DFT results

Calculations on rhombohedral HgCdSeS (11-20) (R3m, no. 160) (outermost layer HgCdSeS, subsurface HgCdSeS) with r²SCAN+rVV10 yield a Hg surface-atom displacement along the outward normal, referenced to the slab center of -0.44 Å, a Cd surface-atom displacement along the outward normal, referenced to the slab center of -0.65 Å, a Se surface-atom displacement along the outward normal, referenced to the slab center of 0.40 Å and a S surface-atom displacement along the outward normal, referenced to the slab center of -0.02 Å.

With r²SCAN+U, we obtain for spinel MnRh2O4 (100) (outermost layer half a plane of Mn, subsurface 2 O) a Mn surface-atom displacement along the outward normal, referenced to the slab center of -1.25 Å.

With r2SCAN meta-GGA, we obtain for B1 scandium arsenide (110) (outermost layer ScAs, subsurface ScAs) a Sc surface-atom displacement along the outward normal, referenced to the slab center of -0.22 Å and an As surface-atom displacement along the outward normal, referenced to the slab center of 0.12 Å.

With r2SCAN meta-GGA, we obtain for orthorhombic Ti5Si2P2 (110) (Cmce, no. 64) (outermost layer half a plane of Ti, subsurface Ti and Si) a Ti surface-atom displacement along the outward normal, referenced to the slab center of -0.21 Å.

Calculations on tetragonal Zn5TeSe4 (1110) (I-4m2, no. 119) (outermost layer Zn5TeSe4, subsurface Zn5TeSe4) with r2SCAN meta-GGA yield a Se surface-atom displacement along the outward normal, referenced to the slab center of 0.11 Å and a Te surface-atom displacement along the outward normal, referenced to the slab center of 0.37 Å.

With r2SCAN meta-GGA, we obtain for parkerite-type Rh3Bi2Se2 (001) (outermost layer 2 Se, subsurface RhBi) a Se surface-atom displacement along the outward normal, referenced to the slab center of 0.10 Å.

Calculations on the (001) surface of ZrFe4P2 (P42/mnm) (ending in ZrFe4P2 over ZrFe4P2) with r2SCAN meta-GGA yield a Zr surface-atom displacement along the outward normal, referenced to the slab center of -0.25 Å, a Fe surface-atom displacement along the outward normal, referenced to the slab center of -0.06 Å and a P surface-atom displacement along the outward normal, referenced to the slab center of 0.13 Å.

Calculations on monoclinic Sc2GeTe4 (100) (C2/m, no. 12) (outermost layer half a plane of Ge, subsurface Te) with r²SCAN+rVV10 yield a Ge surface-atom displacement along the outward normal, referenced to the slab center of -0.43 Å.

With r2SCAN meta-GGA, we obtain for rhombohedral InMo6S8 (11-20) (R-3, no. 148) (outermost layer S, subsurface S) a S surface-atom displacement along the outward normal, referenced to the slab center of 0.02 Å.

Calculations on orthorhombic ScTi2N (010) (Cmmm, no. 65) (outermost layer Ti, subsurface ScN) with r2SCAN meta-GGA yield a Ti surface-atom displacement along the outward normal, referenced to the slab center of -0.09 Å.

Calculations on cubic InGa3Sb4 (210) (P-43m, no. 215) (outermost layer half a plane of InGa, subsurface Sb) with r²SCAN+rVV10 yield an In surface-atom displacement along the outward normal, referenced to the slab center of -0.78 Å and a Ga surface-atom displacement along the outward normal, referenced to the slab center of -1.08 Å.

With r2SCAN meta-GGA, we obtain for cubic SmRh3C (111) (Pm-3m, no. 221) (outermost layer half a plane of C, subsurface SmRh3) a C surface-atom displacement along the outward normal, referenced to the slab center of -0.38 Å.

Calculations on triclinic ZnVSF5 (001) (P-1, no. 2) (outermost layer half a plane of S, subsurface half a plane of S and Zn) with r2SCAN meta-GGA yield a S surface-atom displacement along the outward normal, referenced to the slab center of 0.09 Å.

With r2SCAN meta-GGA, we obtain for orthorhombic BaCu2S2 (210) (outermost layer S, subsurface S and Ba) a S surface-atom displacement along the outward normal, referenced to the slab center of 0.12 Å.

With r2SCAN meta-GGA, we obtain for tetragonal Sr2Cu3O4Br2 (001) (I4/mmm, no. 139) (outermost layer half a plane of Br, subsurface Sr) a Br surface-atom displacement along the outward normal, referenced to the slab center of -0.25 Å.

Calculations on trigonal TbCrTeO6 (0001) (P-31c, no. 163) (outermost layer half a plane of Tb, subsurface 3 O) with r²SCAN+U yield a Tb surface-atom displacement along the outward normal, referenced to the slab center of -1.32 Å.

With r2SCAN meta-GGA, we obtain for trigonal BaCaMgF6 (10-10) (P-31c, no. 163) (outermost layer Ca (out of CaMg), subsurface 2 F, 2 F, Mg (out of CaMg) and 2 F) a Ca surface-atom displacement along the outward normal, referenced to the slab center of -0.22 Å.

With r2SCAN meta-GGA, we obtain for D8₈ Mn5Si3 (10-10) (outermost layer Si, subsurface Mn) a Si surface-atom displacement along the outward normal, referenced to the slab center of 0.05 Å.

Calculations on the (001) facet of orthorhombic V2P (divanadium phosphide) (Pnma, no. 62) (outermost layer V, subsurface P) with r2SCAN meta-GGA yield a V surface-atom displacement along the outward normal, referenced to the slab center of -0.38 Å.

With r²SCAN+rVV10, we obtain for the (101) facet of monoclinic Na(H3PO4)(HSO4) (P2_1, no. 4) (outermost layer Na, subsurface H) a Na surface-atom displacement along the outward normal, referenced to the slab center of -0.41 Å.

Calculations on triclinic CaCrP2O7 (001) (P-1, no. 2) (outermost layer CaO, subsurface O) with r²SCAN+U yield a Ca surface-atom displacement along the outward normal, referenced to the slab center of -0.74 Å and an O surface-atom displacement along the outward normal, referenced to the slab center of 0.02 Å.

With r2SCAN meta-GGA, we obtain for the (111) surface of Ba2CaTeO6 (Fm-3m) (ending in half a plane of Ca over Ba) a Ca surface-atom displacement along the outward normal, referenced to the slab center of -0.22 Å.

Calculations on orthorhombic Ca3Au (001) (Pnma, no. 62) (outermost layer 2 Ca, subsurface Ca) with r2SCAN meta-GGA yield a Ca surface-atom displacement along the outward normal, referenced to the slab center of -0.04 Å.

Calculations on the (110) surface of Ti5Si4 (P41212) (ending in Ti5Si4 over 2 Si) with r2SCAN meta-GGA yield a Si surface-atom displacement along the outward normal, referenced to the slab center of 0.14 Å.

With r2SCAN meta-GGA, we obtain for the (001) surface of BaPr2MnS5 (I4/mcm) (ending in half a plane of BaMn over 2 S) a Ba surface-atom displacement along the outward normal, referenced to the slab center of -0.50 Å and a Mn surface-atom displacement along the outward normal, referenced to the slab center of -0.49 Å.

With r2SCAN meta-GGA, we obtain for the (100) surface of NaGaH4 (Cmcm) (ending in H over NaGaH2) a H surface-atom displacement along the outward normal, referenced to the slab center of -0.04 Å.

With r²SCAN+U, we obtain for the (001) surface of Sr2Co(BO3)2 (C2/m) (ending in Sr over 2 O) a Sr surface-atom displacement along the outward normal, referenced to the slab center of -0.14 Å.

Calculations on monoclinic Mg8ZnGa2 (010) (C2/m, no. 12) (outermost layer Mg8ZnGa2, subsurface Mg8ZnGa2) with r2SCAN meta-GGA yield a Ga surface-atom displacement along the outward normal, referenced to the slab center of 0.06 Å and a Zn surface-atom displacement along the outward normal, referenced to the slab center of 0.01 Å.

With r2SCAN meta-GGA, we obtain for orthorhombic Ag2CdGeS4 (110) (Pna2_1, no. 33) (outermost layer CdGeS2, subsurface AgCdS) a Ge surface-atom displacement along the outward normal, referenced to the slab center of -0.74 Å and a Cd surface-atom displacement along the outward normal, referenced to the slab center of -0.87 Å.

Calculations on NaCl-type manganese telluride (111) (outermost layer half a plane of Mn, subsurface Te) with r²SCAN+rVV10 yield a Mn surface-atom displacement along the outward normal, referenced to the slab center of -2.36 Å.

With r2SCAN meta-GGA, we obtain for the (101) surface of KMgP (P4/nmm) (ending in K over Mg) a K surface-atom displacement along the outward normal, referenced to the slab center of -0.05 Å.

With r2SCAN meta-GGA, we obtain for the (010) surface of ScVO4 (Cmcm) (ending in half a plane of Sc over 2 O) a Sc surface-atom displacement along the outward normal, referenced to the slab center of -1.48 Å.